First-principles data

With rev-vdW-DF2, we obtain for Co3Cl5Br (Cm) a net moment of 1.00 μB per atom. With DFT-LDA, we obtain for MnRhP4 (P2/m) a net moment of 0.01 μB per atom. With HSE06 hybrid DFT, we obtain for Ni2ZnO4 (I41/a) a net moment of 0.29 μB per atom. Calculations on a (010)-oriented orthorhombic intermetallic RhCo2 surface (Immm) (7.2 Å thick film) with DFT (PBE) yield a net moment of 1.54 μB per atom. Calculations on a (111) thin film of cobalt (thickness ≈ 10 Å, Ru substituted for the outermost Co) with DFT (PBE) yield a net moment of 0.79 μB per atom. Calculations on a (110) thin film of ordered Mg0.5Zn0.5O (t_film ≈ 8 Å, surface ∥ parent {100}_cubic, outermost Zn → Fe) with DFT (PBE) yield a net moment of 0.49 μB per atom. Calculations on a (0001)-oriented rhombohedral magnesium copper oxide MgCuO3 surface (R-3) (9.1 Å thick film) with r2SCAN+D3(BJ) yield a net moment of 0.20 μB per atom. Calculations on a sheet of NiPS3 (C2/m) (2 layers) with PBE+D3(BJ) (remark: not the ground state; doubtful: the smearing may have much effect on the result) yield a net moment of 0.39 μB per atom. Calculations on a (11-20)-oriented rhombohedral intermetallic CoFe surface (R-3m) (6.4 Å thick film) with DFT (PBE) yield a net moment of 2.20 μB per atom. With AM05, we obtain for hexagonal barium cobaltite a net moment of 0.20 μB per atom. Calculations on tetragonal intermetallic CoCu (P4/mmm) with DFT (PBE) yield a net moment of 0.84 μB per atom. Calculations on orthorhombic titanium chromium oxide TiCrO4 (Pmn2_1) with WC yield a net moment of 0.33 μB per atom.